Relaxed structures from a DFT study of a Si vacancy near the interface of Al2O3 on Si(001)

They can include metastable forms and reference structures, such as a clean host or a free molecule. Learned potentials proposed many of the starting structures, and made any amorphous part.

A periodic cell (Al54H4O93Si103, charge -2), relaxed in r2SCAN:
254
Lattice="10.8885 0 0 0 10.8885 0 0.0498 0.3116 31.9149" pbc="T T T"
O 1.519 4.313 0.066
O 4.066 7.116 0.133
Si 6.047 10.477 0.533
Si 8.41 2.621 0.583
Si 0.281 5.345 0.56
Si 5.146 5.951 0.566
Si 10.744 0.482 0.725
Si 2.617 3.243 0.741
Si 3.08 8.284 0.744
Si 7.787 8.819 0.694
Si 6.923 1.385 1.892
Si 9.611 4.209 1.907
Si 1.413 7.025 1.863
Si 6.848 7.01 1.868
Si 9.542 9.761 1.946
Si 1.478 1.6 1.994
Si 4.173 4.377 2.04
Si 4.344 9.72 2.024
Si 5.607 2.894 3.235
Si 8.257 5.642 3.205
Si 2.893 0.208 3.277
Si 2.744 5.695 3.347
Si 0.089 8.405 3.256
Si 8.269 0.207 3.423
Si 0.052 2.903 3.369
Si 5.583 8.313 3.4
Si 4.216 1.583 4.641
Si 9.602 7.02 4.603
Si 1.424 4.291 4.7
Si 6.975 4.263 4.651
Si 4.143 7 4.698
Si 6.924 9.689 4.741
Si 1.462 9.793 4.66
Si 9.632 1.572 4.781
Si 5.553 0.206 6.04
Si 2.823 2.898 6.009
Si 5.534 5.603 5.978
Si 0.041 5.667 6.017
Si 2.787 8.379 6.013
Si 0.164 0.298 6.142
Si 8.292 8.349 6.062
Si 8.365 2.987 6.158
Si 4.155 4.28 7.342
Si 6.929 1.571 7.407
Si 1.446 6.987 7.36
Si 6.872 6.966 7.355
Si 4.158 9.706 7.365
Si 9.656 9.748 7.394
Si 1.484 1.75 7.587
Si 9.813 4.317 7.596
Si 2.783 0.147 8.714
Si 5.479 2.894 8.711
Si 2.593 5.408 8.7
Si 8.216 5.616 8.719
Si 0.064 8.325 8.727
Si 5.47 8.289 8.716
Si 8.342 0.251 8.776
Si 0.747 3.568 9.377
Si 4.038 6.841 10
Si 6.893 9.691 10.027
Si 4.127 1.496 10.057
Si 9.763 1.693 10.092
Si 6.859 4.222 10.074
Si 9.554 6.983 10.075
Si 1.392 9.684 10.101
Si 10.882 5.371 11.135
Si 2.505 2.793 11.15
Si 5.512 0.142 11.368
Si 8.169 2.809 11.441
Si 5.462 5.563 11.405
Si 2.72 8.223 11.384
Si 8.176 8.306 11.442
Si 10.871 0.123 11.482
Si 3.997 4.093 12.533
Si 1.297 6.775 12.629
Si 4.146 9.629 12.638
Si 9.499 4.278 12.683
Si 1.389 1.479 12.78
Si 6.802 1.452 12.83
Si 6.845 6.924 12.824
Si 9.487 9.646 12.854
Si 2.765 5.459 13.931
Si 10.808 2.909 14.019
Si 2.823 10.936 14.033
Si 5.342 2.824 14.07
Si 10.84 8.164 14.091
Si 5.482 8.377 14.086
Si 8.219 5.531 14.208
Si 8.119 11.006 14.282
Si 4.091 6.907 15.215
Si 1.409 4.149 15.336
Si 1.394 9.59 15.312
Si 4.071 1.421 15.524
Si 9.477 1.632 15.514
Si 6.737 4.144 15.473
Si 9.555 6.887 15.673
Si 6.728 9.631 15.707
Si 0.442 0.545 16.378
Si 2.133 2.234 16.53
Si 5.635 5.855 16.616
Si 2.628 8.075 16.588
Si 0.483 5.753 16.741
Si 7.899 2.703 16.998
Si 7.927 8.048 17.023
Si 5.561 0.389 17.068
O 1.537 6.962 17.198
O 6.797 6.848 17.304
O 6.937 1.342 17.505
H 4.833 5.332 17.742
H 0.165 0.273 17.825
O 3.556 8.672 17.767
O 2.173 2.32 18.208
O 0.402 4.989 18.205
O 8.203 3.341 18.438
O 8.459 8.701 18.414
O 5.168 0.347 18.729
Al 1.597 0.828 19.248
Al 1.079 3.594 19.215
O 1.518 9.999 19.297
Al 6.997 0.874 19.378
Al 3.703 8.27 19.431
O 2.524 4.649 19.548
O 8.762 0.594 19.594
O 5.409 7.621 19.59
O 0.334 2.033 19.674
Al 1.161 6.026 19.698
O 5.456 4.674 19.828
O 7.919 5.614 19.845
Al 8.627 9.623 19.921
Al 6.259 6.167 19.981
O 2.242 7.45 20.01
Al 7.579 3.773 20.104
O 10.686 7.182 20.077
O 6.559 2.269 20.318
Al 0.852 8.753 20.349
O 6.889 10.162 20.336
Al 4.422 11.083 20.402
O 2.878 1.043 20.491
Al 3.917 4.412 20.545
Al 9.814 1.598 20.607
O 0.33 4.652 20.583
Al 9.109 6.636 20.681
O 4.26 9.388 20.702
O 10.162 9.609 20.794
Al 6.001 8.702 20.97
O 9.045 3.134 21.13
O 8.073 8.103 21.091
O 4.133 3.029 21.62
O 6.102 6.614 21.759
O 5.194 0.722 21.933
O 10.598 0.924 22.031
O 3.409 5.481 21.979
Al 2.83 1.875 22.052
Al 5.843 2.488 22.058
O 6.917 4.048 22.055
Al 10.427 4.443 22.121
O 1.371 9.196 22.11
O 9.081 5.693 22.215
O 1.541 3.077 22.393
Al 10.64 10.03 22.503
Al 4.649 6.459 22.727
O 6.202 9.128 22.743
O 7.359 1.658 22.899
Al 8.318 3.114 22.945
Al 8.208 8.438 22.886
Al 6.655 10.921 22.899
Al 2.176 4.626 22.954
O 0.72 5.589 23.057
Al 7.22 5.572 23.083
O 9.995 8.296 23.178
O 2.188 0.856 23.328
O 3.978 7.952 23.264
O 8.341 10.209 23.253
O 10.066 3.167 23.413
Al 2.426 8.765 23.406
Al 0.436 1.813 23.483
Al 10.91 6.983 23.941
O 5.296 2.726 23.974
O 5.486 5.571 23.97
O 7.652 7.144 23.956
O 10.75 10.815 24.235
O 7.96 4.348 24.3
Al 4.984 9.165 24.281
O 3.002 4.128 24.414
O 5.726 10.823 24.502
O 1.467 7.836 24.572
Al 4.757 4.207 24.702
O 3.198 9.733 24.749
Al 9.135 10.488 24.833
Al 2.144 0.45 25.091
Al 5.082 1.423 25.102
O 1.05 2.069 25.274
O 10.254 6.158 25.355
Al 8.878 5.056 25.591
Al 7.409 7.677 25.648
O 3.449 1.576 25.706
O 5.72 8.287 25.653
O 8.56 9.049 25.699
Al 2.321 3.174 25.85
O 8.552 0.616 26.179
Al 2.021 8.457 26.186
O 7.732 6.096 26.449
O 1.438 10.238 26.445
O 4.505 4.353 26.483
O 1.864 4.934 26.52
O 5.886 2.026 26.574
O 9.886 4.22 26.809
O 3.485 7.449 26.771
Al 0.298 5.753 26.907
Al 3.399 5.711 27.066
Al 7.371 1.387 27.192
O 0.813 7.533 27.168
Al 5.203 8.122 27.433
Al 8.237 9.764 27.363
O 2.742 2.914 27.746
Al 4.743 2.884 27.693
O 7.267 8.294 27.679
Al 0.427 10.868 27.773
O 9.944 9.734 27.95
Al 9.695 2.992 28.015
O 7.979 2.664 28.192
Al 7.635 6.595 28.179
O 7.07 10.9 28.225
O 5.673 6.554 28.275
O 10.63 1.528 28.354
O 4.715 9.446 28.393
O 9.46 6.897 28.53
Al 10.661 8.147 28.472
O 0.542 5.24 28.672
O 4.448 1.373 28.788
Al 1.925 4.21 28.921
O 3.335 5.292 28.85
O 1.824 10.959 28.945
Al 2.718 1.563 28.968
O 5.622 3.799 28.966
Al 5.478 10.772 29.155
O 7.987 5.239 29.304
Al 5.018 5.422 29.442
Al 7.304 3.655 29.558
Al 9.845 5.429 29.639
O 9.938 3.538 29.691
O 1.663 2.709 29.917
O 0.596 8.622 29.856
Al 10.864 2.094 30.227
Al 1.43 9.964 30.403
O 5.754 10.956 30.863
O 0.428 0.449 31.059
O 5.548 5.584 31.052
O 7.584 3.184 31.172
O 10.36 6.04 31.169
H 8.27 8.773 31.219
H 3.461 2.944 31.547
O 2.67 9.618 31.492
O 9.837 2.028 31.895

A periodic cell (Al54H4O93Si103), relaxed in r2SCAN:
254
Lattice="10.8885 0 0 0 10.8885 0 0.0498 0.3116 31.9149" pbc="T T T"
O 1.46 4.249 0.096
O 4.013 7.098 0.156
Si 5.987 10.434 0.512
Si 8.348 2.597 0.566
Si 0.229 5.292 0.559
Si 5.056 5.907 0.593
Si 10.676 0.462 0.71
Si 7.715 8.753 0.675
Si 2.558 3.19 0.769
Si 3.013 8.254 0.757
Si 6.838 1.365 1.858
Si 9.544 4.176 1.907
Si 1.356 6.954 1.852
Si 6.784 6.953 1.877
Si 9.475 9.705 1.905
Si 1.391 1.579 2.02
Si 4.288 9.695 2.014
Si 4.06 4.351 2.115
Si 2.827 0.176 3.248
Si 8.2 5.589 3.224
Si 0.017 8.317 3.195
Si 5.552 2.864 3.251
Si 8.177 0.159 3.354
Si 10.848 2.882 3.392
Si 2.594 5.655 3.434
Si 5.507 8.264 3.378
Si 1.429 9.656 4.543
Si 4.115 1.574 4.622
Si 9.534 6.986 4.609
Si 9.543 1.488 4.728
Si 6.982 4.186 4.704
Si 4.097 6.94 4.694
Si 6.83 9.678 4.686
Si 1.179 4.299 4.845
Si 0.075 0.088 5.936
Si 5.452 0.179 5.984
Si 2.71 2.908 5.988
Si 5.51 5.551 5.964
Si 2.751 8.335 5.983
Si 8.205 8.347 5.984
Si 8.387 2.848 6.241
Si 10.635 5.688 6.274
Si 1.368 1.486 7.305
Si 4.121 4.232 7.324
Si 6.884 6.931 7.298
Si 1.375 7.005 7.345
Si 4.107 9.685 7.331
Si 9.599 9.673 7.337
Si 6.847 1.492 7.353
Si 8.517 5.621 8.409
Si 10.694 2.8 8.496
Si 8.196 0.102 8.692
Si 2.762 0.164 8.704
Si 5.512 2.906 8.668
Si 2.734 5.586 8.653
Si 5.479 8.28 8.675
Si 0.088 8.386 8.721
Si 1.253 4.204 9.869
Si 7.029 4.269 9.866
Si 4.13 1.548 10.004
Si 4.126 6.912 10.033
Si 9.592 7.007 9.991
Si 6.835 9.641 10.035
Si 9.54 1.47 10.055
Si 1.427 9.71 10.098
Si 5.507 0.187 11.341
Si 2.676 2.865 11.284
Si 0.033 5.612 11.314
Si 5.622 5.595 11.313
Si 8.181 2.869 11.38
Si 2.778 8.286 11.401
Si 8.205 8.306 11.405
Si 0.037 0.147 11.459
Si 4.172 4.182 12.565
Si 9.539 4.293 12.668
Si 1.383 6.921 12.738
Si 4.184 9.689 12.652
Si 1.4 1.541 12.775
Si 6.827 1.499 12.79
Si 6.906 6.947 12.811
Si 9.519 9.676 12.818
Si 2.857 5.522 13.94
Si 10.847 2.96 14.032
Si 2.849 10.999 14.028
Si 5.423 2.867 14.103
Si 10.88 8.265 14.134
Si 5.539 8.418 14.068
Si 8.15 0.16 14.239
Si 8.27 5.563 14.199
Si 4.153 6.974 15.226
Si 1.473 4.199 15.321
Si 1.432 9.677 15.335
Si 4.1 1.476 15.525
Si 9.498 1.671 15.493
Si 6.806 4.191 15.493
Si 9.6 6.931 15.66
Si 6.775 9.683 15.687
Si 0.456 0.608 16.388
Si 2.159 2.285 16.544
Si 5.685 5.905 16.618
Si 2.675 8.143 16.586
Si 0.535 5.804 16.728
Si 7.939 2.73 17.015
Si 7.978 8.098 17.008
Si 5.588 0.427 17.071
O 1.576 7.026 17.136
O 6.85 6.906 17.261
O 6.963 1.377 17.489
H 4.894 5.366 17.741
H 0.146 0.319 17.817
O 3.599 8.721 17.768
O 2.193 2.357 18.21
O 0.444 5.036 18.176
O 8.262 3.36 18.445
O 8.516 8.75 18.382
O 5.184 0.377 18.71
Al 1.069 3.628 19.228
Al 1.616 0.856 19.268
O 1.504 10.031 19.265
Al 7.022 0.889 19.39
Al 3.74 8.272 19.43
O 8.783 0.614 19.586
O 2.51 4.671 19.578
O 5.441 7.623 19.576
O 0.346 2.054 19.667
Al 1.169 6.051 19.732
O 5.429 4.699 19.814
O 7.925 5.622 19.846
Al 8.648 9.639 19.918
Al 6.262 6.164 20.017
O 2.256 7.477 19.98
Al 7.622 3.783 20.126
O 10.697 7.209 20.078
O 6.579 2.295 20.303
Al 0.864 8.784 20.341
O 6.905 10.167 20.297
Al 4.44 0.208 20.405
O 2.896 1.056 20.495
Al 9.833 1.605 20.615
Al 3.913 4.429 20.563
O 0.283 4.681 20.555
Al 9.125 6.64 20.691
O 4.286 9.4 20.686
O 10.175 9.632 20.792
Al 6.029 8.712 20.963
O 9.068 3.138 21.141
O 8.084 8.115 21.078
O 4.14 3.038 21.621
O 6.107 6.629 21.77
O 5.228 0.732 21.917
O 10.616 0.934 22.033
O 6.931 4.061 22.046
O 3.412 5.501 21.991
Al 2.82 1.907 22.05
Al 5.854 2.501 22.058
Al 10.441 4.443 22.127
O 1.384 9.21 22.102
O 9.088 5.697 22.22
O 1.532 3.118 22.366
Al 10.648 10.036 22.507
Al 4.656 6.472 22.742
O 6.222 9.142 22.732
O 7.369 1.673 22.898
Al 8.209 8.449 22.885
Al 6.67 10.935 22.91
Al 8.329 3.124 22.959
Al 2.18 4.648 22.968
O 0.724 5.609 23.045
Al 7.227 5.579 23.092
O 10 8.305 23.17
O 2.182 0.894 23.326
O 3.985 7.968 23.259
O 8.356 10.222 23.253
O 10.075 3.175 23.426
Al 2.429 8.771 23.407
Al 0.434 1.816 23.497
Al 10.907 6.992 23.944
O 5.297 2.734 23.968
O 5.491 5.573 23.975
O 7.658 7.152 23.956
O 10.761 10.818 24.238
O 7.959 4.353 24.302
Al 4.983 9.18 24.279
O 2.996 4.136 24.424
O 5.734 10.832 24.5
O 1.466 7.844 24.575
Al 4.758 4.211 24.706
O 3.201 9.759 24.725
Al 9.145 10.487 24.838
Al 2.145 0.449 25.085
Al 5.079 1.428 25.094
O 1.042 2.066 25.284
O 10.254 6.159 25.355
Al 8.871 5.065 25.595
Al 7.403 7.681 25.648
O 5.713 8.291 25.649
O 3.447 1.58 25.698
O 8.56 9.049 25.7
Al 2.318 3.165 25.85
O 8.557 0.613 26.185
Al 2.007 8.448 26.199
O 1.442 10.232 26.445
O 4.499 4.352 26.486
O 7.72 6.099 26.451
O 5.878 2.023 26.57
O 1.852 4.917 26.551
O 9.873 4.227 26.815
O 3.477 7.442 26.765
Al 0.284 5.75 26.914
Al 3.394 5.708 27.066
Al 7.361 1.38 27.182
O 0.802 7.528 27.183
Al 5.194 8.117 27.429
Al 8.23 9.762 27.361
O 2.736 2.897 27.737
Al 4.732 2.877 27.687
O 7.252 8.294 27.677
Al 0.417 10.868 27.758
Al 9.68 2.987 28.005
O 9.938 9.733 27.955
O 7.967 2.659 28.182
Al 7.616 6.595 28.182
O 7.057 10.897 28.222
O 10.625 1.529 28.347
O 5.662 6.556 28.304
O 4.688 9.438 28.383
O 9.438 6.895 28.54
Al 10.642 8.142 28.482
O 0.517 5.232 28.683
O 4.436 1.365 28.787
O 3.319 5.285 28.847
Al 1.91 4.202 28.873
Al 2.706 1.552 28.961
O 5.606 3.791 28.965
O 1.8 10.95 28.955
Al 5.459 10.763 29.13
O 7.961 5.236 29.314
Al 4.995 5.406 29.45
Al 7.288 3.644 29.538
Al 9.819 5.419 29.633
O 9.908 3.523 29.695
O 1.655 2.71 29.908
O 0.55 8.604 29.889
Al 10.858 2.091 30.2
Al 1.39 9.955 30.399
O 5.705 10.917 30.852
O 0.401 0.456 31.064
O 5.445 5.514 31.098
O 7.531 3.174 31.163
O 10.31 6.008 31.184
H 8.185 8.692 31.204
O 2.593 9.603 31.533
H 3.427 2.876 31.609
O 9.768 2 31.904

A periodic cell (Al54H4O93Si103, charge +1, net moment 1 μB), relaxed in r2SCAN:
254
Lattice="10.8885 0 0 0 10.8885 0 0.0498 0.3116 31.9149" pbc="T T T"
O 1.45 4.246 0.079
O 4.03 7.101 0.133
Si 0.234 5.301 0.544
Si 5.104 5.928 0.541
Si 6.005 10.434 0.504
Si 8.369 2.587 0.557
Si 10.698 0.448 0.686
Si 2.567 3.189 0.717
Si 3.037 8.265 0.73
Si 7.739 8.767 0.656
Si 1.379 6.972 1.826
Si 6.866 1.346 1.853
Si 9.557 4.173 1.891
Si 6.803 6.978 1.854
Si 9.497 9.704 1.896
Si 1.432 1.549 1.975
Si 4.113 4.346 1.998
Si 4.311 9.687 2.015
Si 5.522 2.845 3.174
Si 8.202 5.598 3.183
Si 0.034 8.326 3.196
Si 2.844 0.16 3.254
Si 0.008 2.863 3.331
Si 2.708 5.664 3.32
Si 8.209 0.145 3.358
Si 5.541 8.274 3.385
Si 4.154 1.549 4.618
Si 6.861 4.223 4.579
Si 9.562 6.961 4.58
Si 1.42 9.683 4.583
Si 9.57 1.51 4.694
Si 1.383 4.253 4.651
Si 4.103 6.961 4.684
Si 6.882 9.649 4.713
Si 0.07 0.151 5.992
Si 5.492 0.165 5.995
Si 2.764 2.889 5.986
Si 8.217 2.894 6.01
Si 0.03 5.612 5.991
Si 5.477 5.569 5.974
Si 2.754 8.329 6.004
Si 8.247 8.289 6.02
Si 6.845 6.928 7.338
Si 4.118 9.686 7.348
Si 9.608 9.677 7.345
Si 1.419 1.536 7.379
Si 6.856 1.525 7.357
Si 4.105 4.23 7.366
Si 9.597 4.255 7.39
Si 1.396 6.948 7.378
Si 2.753 0.134 8.709
Si 8.237 0.149 8.686
Si 5.487 2.889 8.697
Si 2.8 5.624 8.743
Si 8.2 5.589 8.713
Si 0.06 8.336 8.712
Si 5.493 8.314 8.684
Si 0.028 2.854 8.776
Si 4.101 1.532 10.008
Si 9.589 6.959 10.023
Si 6.876 9.67 10.024
Si 9.559 1.494 10.108
Si 6.849 4.228 10.072
Si 4.156 6.959 10.082
Si 1.398 9.677 10.1
Si 2.706 2.875 11.337
Si 0.074 5.578 11.323
Si 5.516 0.183 11.372
Si 8.167 2.85 11.443
Si 5.541 5.613 11.441
Si 2.771 8.3 11.422
Si 0.021 0.128 11.476
Si 8.22 8.312 11.453
Si 4.127 4.186 12.65
Si 9.57 4.274 12.668
Si 1.403 6.898 12.745
Si 4.186 9.689 12.673
Si 1.38 1.547 12.771
Si 6.821 1.484 12.838
Si 6.907 6.959 12.852
Si 9.52 9.677 12.857
Si 2.824 5.51 14.018
Si 2.863 11.014 14.037
Si 10.837 2.941 14.066
Si 10.877 8.256 14.148
Si 5.532 8.421 14.111
Si 5.426 2.859 14.152
Si 8.293 5.573 14.21
Si 8.142 0.145 14.285
Si 4.16 6.961 15.262
Si 1.444 9.677 15.331
Si 1.442 4.182 15.37
Si 9.495 1.651 15.525
Si 6.839 4.186 15.502
Si 4.091 1.476 15.556
Si 9.606 6.935 15.673
Si 6.763 9.683 15.725
Si 0.446 0.582 16.415
Si 2.146 2.27 16.583
Si 5.708 5.892 16.638
Si 2.685 8.145 16.606
Si 0.525 5.809 16.76
Si 7.947 2.722 17.046
Si 7.98 8.1 17.031
Si 5.582 0.432 17.111
O 1.568 7.037 17.129
O 6.865 6.899 17.273
O 6.956 1.382 17.508
H 0.127 0.26 17.832
H 4.937 5.313 17.754
O 3.603 8.731 17.783
O 2.199 2.35 18.238
O 0.443 5.048 18.202
O 8.538 8.75 18.388
O 8.279 3.365 18.462
O 5.175 0.382 18.736
Al 1.619 0.856 19.305
Al 1.054 3.634 19.261
O 1.512 10.034 19.268
Al 7.023 0.885 19.426
Al 3.752 8.269 19.446
O 8.784 0.614 19.6
O 2.498 4.668 19.604
O 5.454 7.624 19.576
O 0.338 2.052 19.671
O 5.414 4.711 19.82
Al 1.171 6.054 19.769
O 7.93 5.62 19.862
Al 8.656 9.633 19.935
Al 6.266 6.162 20.036
O 2.264 7.479 19.984
O 10.705 7.216 20.098
Al 7.643 3.784 20.155
O 6.585 2.305 20.313
O 6.911 10.153 20.296
Al 4.433 0.204 20.438
Al 0.872 8.79 20.355
O 2.891 1.054 20.528
Al 9.835 1.599 20.635
Al 3.909 4.434 20.583
O 0.261 4.689 20.567
Al 9.139 6.628 20.713
O 4.293 9.393 20.704
O 10.187 9.642 20.799
Al 6.037 8.703 20.978
O 8.101 8.113 21.087
O 9.077 3.131 21.162
O 4.143 3.04 21.634
O 6.112 6.645 21.777
O 5.249 0.731 21.925
O 10.633 0.936 22.043
O 3.42 5.51 22.004
Al 2.805 1.932 22.069
Al 5.86 2.506 22.073
O 6.938 4.068 22.052
O 1.396 9.22 22.109
Al 10.465 4.433 22.158
O 9.098 5.686 22.24
O 1.524 3.149 22.363
Al 10.655 10.04 22.518
O 6.237 9.146 22.741
Al 4.666 6.478 22.756
O 7.381 1.677 22.907
Al 8.22 8.453 22.894
Al 6.686 10.938 22.922
Al 8.338 3.127 22.977
Al 2.19 4.662 22.986
O 0.736 5.622 23.055
Al 7.24 5.581 23.106
O 10.012 8.312 23.177
O 2.179 0.92 23.344
O 3.997 7.973 23.269
O 8.371 10.226 23.254
Al 2.444 8.781 23.414
Al 0.425 1.797 23.535
O 10.081 3.168 23.454
O 5.309 2.737 23.971
O 5.504 5.574 23.982
Al 10.919 7.003 23.955
O 7.669 7.155 23.961
O 10.761 10.834 24.247
O 7.963 4.353 24.314
Al 4.997 9.188 24.284
O 3.007 4.134 24.432
O 5.758 10.836 24.511
O 1.479 7.856 24.582
Al 4.77 4.212 24.713
O 3.225 9.783 24.711
Al 9.148 10.492 24.846
Al 2.174 0.455 25.098
Al 5.098 1.431 25.099
O 1.053 2.062 25.314
O 10.268 6.162 25.361
Al 8.884 5.068 25.598
O 3.468 1.587 25.708
Al 7.414 7.686 25.653
O 5.725 8.297 25.651
O 8.572 9.052 25.706
Al 2.331 3.168 25.862
O 8.574 0.615 26.197
Al 2.01 8.443 26.211
O 1.458 10.228 26.441
O 4.51 4.352 26.491
O 7.735 6.104 26.451
O 5.895 2.027 26.573
O 1.864 4.919 26.562
O 9.885 4.233 26.82
O 3.484 7.447 26.763
Al 0.294 5.75 26.921
Al 3.408 5.713 27.068
Al 7.373 1.379 27.189
O 0.811 7.526 27.193
Al 5.202 8.121 27.424
Al 8.245 9.761 27.371
O 2.751 2.898 27.741
Al 4.743 2.873 27.686
O 7.264 8.297 27.684
Al 0.426 10.873 27.743
Al 9.687 2.989 28.003
O 9.956 9.733 27.967
O 7.978 2.657 28.189
Al 7.628 6.597 28.178
O 7.069 10.895 28.229
O 10.635 1.532 28.341
O 5.669 6.551 28.271
O 4.695 9.433 28.39
O 9.448 6.897 28.546
Al 10.656 8.141 28.495
O 0.526 5.233 28.691
O 4.447 1.361 28.785
Al 1.921 4.203 28.867
O 3.331 5.289 28.851
O 1.81 10.949 28.942
Al 2.718 1.55 28.957
O 5.614 3.785 28.967
Al 5.468 10.76 29.127
O 7.971 5.233 29.306
Al 5.015 5.409 29.422
Al 7.297 3.644 29.539
Al 9.824 5.418 29.628
O 9.915 3.52 29.698
O 1.663 2.706 29.904
O 0.578 8.583 29.904
Al 10.868 2.084 30.18
Al 1.411 9.95 30.382
O 5.711 10.919 30.853
O 0.4 0.44 31.041
O 5.526 5.566 31.046
O 7.537 3.169 31.167
O 10.298 6.017 31.185
H 8.212 8.697 31.189
O 2.621 9.634 31.525
H 3.429 2.877 31.552
O 9.789 1.995 31.904
